Simulation summary

GaInBAs$_3$ in P3m1, on the lattice of InGaBP3 by PBEsol → average DOS within approximately ±0.2 eV of the Fermi level 0.116 states/eV per atom
SbVTe$_4$, two-dimensional (2D) nanosheet by PBE → average DOS within approximately ±0.2 eV of the Fermi level 0.497 states/eV per atom, spin polarisation of the electronic states near the Fermi level 28.83 %, maximum local spin moment 1.279 Bohr magnetons